Compound, Symmetry, Case, Method, Ionization potential [eV]
tetragonal Ga2GeS, I-42d, "(110) face, 4.0-Å-thick slab", HSE06, 5.51